r2SCAN+U run on Bi12 Mn1 O20 in C2 finished: average QTAIM atomic volume of Bi = 19.9 Å^3, average QTAIM atomic volume of Mn = 8.5 Å^3, average QTAIM atomic volume of O = 14.2 Å^3
r2SCAN+rVV10 run on Cs2 Cu1 I3 in C2/c finished: average QTAIM atomic volume of Cs = 40.2 Å^3, average QTAIM atomic volume of Cu = 18.8 Å^3, average QTAIM atomic volume of I = 52.4 Å^3
r²SCAN run on Au1 Ca1 La1 Rh1 in Amm2 finished: average QTAIM atomic volume of Ca = 14.2 Å^3, average QTAIM atomic volume of La = 23.2 Å^3, average QTAIM atomic volume of Rh = 28.7 Å^3, average QTAIM atomic volume of Au = 31.8 Å^3
r2SCAN+U run on AgCuF4 in P21/c finished: average QTAIM atomic volume of Ag = 15.9 Å^3, average QTAIM atomic volume of Cu = 9.1 Å^3, average QTAIM atomic volume of F = 13.6 Å^3
r2SCAN+rVV10 run on Be2 Mg1 Te3 in Cc finished: average QTAIM atomic volume of Mg = 7.3 Å^3, average QTAIM atomic volume of Be = 3.1 Å^3, average QTAIM atomic volume of Te = 46.9 Å^3
r²SCAN run on Ir1 Rh5 Zn4 in P4/mmm finished: average QTAIM atomic volume of Rh = 15.4 Å^3, average QTAIM atomic volume of Ir = 15.7 Å^3, average QTAIM atomic volume of Zn = 10.3 Å^3
r2SCAN+rVV10 run on C4H6O2S2 in P-1 finished: average QTAIM atomic volume of C = 7.4 Å^3, average QTAIM atomic volume of H = 5.1 Å^3, average QTAIM atomic volume of O = 17.2 Å^3, average QTAIM atomic volume of S = 25.1 Å^3
r2SCAN+rVV10 run on K3Nb2S11 in C2/c finished: average QTAIM atomic volume of K = 21.5 Å^3, average QTAIM atomic volume of Nb = 12.1 Å^3, average QTAIM atomic volume of S = 29.0 Å^3
r²SCAN run on S3 Se3 Si1 Y8 in R-3m finished: average QTAIM atomic volume of Y = 18.7 Å^3, average QTAIM atomic volume of Si = 32.0 Å^3, average QTAIM atomic volume of Se = 32.0 Å^3, average QTAIM atomic volume of S = 27.9 Å^3
r2SCAN+U run on NaLiMoF6 in C2/c finished: average QTAIM atomic volume of Na = 8.3 Å^3, average QTAIM atomic volume of Li = 2.9 Å^3, average QTAIM atomic volume of Mo = 10.6 Å^3, average QTAIM atomic volume of F = 15.5 Å^3
r2SCAN+rVV10 run on Ca1 K2 Np1 Te4 in P2/m finished: average QTAIM atomic volume of K = 22.5 Å^3, average QTAIM atomic volume of Ca = 14.8 Å^3, average QTAIM atomic volume of Np = 22.6 Å^3, average QTAIM atomic volume of Te = 51.2 Å^3
r²SCAN run on B2 Nb3 in P4/mbm finished: average QTAIM atomic volume of Nb = 13.7 Å^3, average QTAIM atomic volume of B = 11.1 Å^3
r2SCAN+U run on Hf1 Mn1 O6 Sr2 in C2/m finished: average QTAIM atomic volume of Sr = 15.7 Å^3, average QTAIM atomic volume of Mn = 6.5 Å^3, average QTAIM atomic volume of Hf = 9.5 Å^3, average QTAIM atomic volume of O = 12.6 Å^3
r²SCAN run on Y2(SeO4)3 in R-3c finished: average QTAIM atomic volume of Y = 12.7 Å^3, average QTAIM atomic volume of Se = 8.3 Å^3, average QTAIM atomic volume of O = 18.6 Å^3
r²SCAN run on Ni2 Pt1 Ta2 in P4/mbm finished: average QTAIM atomic volume of Ta = 12.9 Å^3, average QTAIM atomic volume of Ni = 12.7 Å^3, average QTAIM atomic volume of Pt = 20.0 Å^3
r²SCAN run on Ge3 Ni5 Tb1 in Pnma finished: average QTAIM atomic volume of Tb = 15.7 Å^3, average QTAIM atomic volume of Ni = 12.5 Å^3, average QTAIM atomic volume of Ge = 15.1 Å^3
r2SCAN+U run on Cr3 Fe2 Mg1 O8 in Cm finished: average QTAIM atomic volume of Mg = 5.3 Å^3, average QTAIM atomic volume of Fe = 9.5 Å^3, average QTAIM atomic volume of Cr = 7.7 Å^3, average QTAIM atomic volume of O = 12.6 Å^3
r²SCAN run on N1 Pd1 Ru1 Sr2 in P4/mmm finished: average QTAIM atomic volume of Sr = 18.4 Å^3, average QTAIM atomic volume of Ru = 25.1 Å^3, average QTAIM atomic volume of Pd = 32.5 Å^3, average QTAIM atomic volume of N = 12.8 Å^3
r2SCAN+rVV10 run on Br4 I1 N1 Sc4 in C2/m finished: average QTAIM atomic volume of Sc = 11.6 Å^3, average QTAIM atomic volume of N = 16.5 Å^3, average QTAIM atomic volume of I = 38.3 Å^3, average QTAIM atomic volume of Br = 31.9 Å^3
r²SCAN run on PdIn6Ga2O8 in Fm-3m finished: average QTAIM atomic volume of Pd = 22.1 Å^3, average QTAIM atomic volume of In = 16.8 Å^3, average QTAIM atomic volume of Ga = 9.0 Å^3, average QTAIM atomic volume of O = 13.7 Å^3
r2SCAN+rVV10 run on Au1 Ba1 Te3 Y1 in Cmcm finished: average QTAIM atomic volume of Ba = 27.9 Å^3, average QTAIM atomic volume of Y = 16.3 Å^3, average QTAIM atomic volume of Au = 25.9 Å^3, average QTAIM atomic volume of Te = 39.9 Å^3
r²SCAN run on V2MoMn in Fm-3m finished: average QTAIM atomic volume of V = 11.0 Å^3, average QTAIM atomic volume of Mo = 18.4 Å^3, average QTAIM atomic volume of Mn = 14.2 Å^3
r²SCAN run on In1 Li1 O6 Si2 in C2/c finished: average QTAIM atomic volume of Li = 3.4 Å^3, average QTAIM atomic volume of In = 11.3 Å^3, average QTAIM atomic volume of Si = 2.8 Å^3, average QTAIM atomic volume of O = 15.4 Å^3
r²SCAN run on Ba2 Pt1 Zn2 in C2/m finished: average QTAIM atomic volume of Ba = 30.5 Å^3, average QTAIM atomic volume of Pt = 32.6 Å^3, average QTAIM atomic volume of Zn = 27.9 Å^3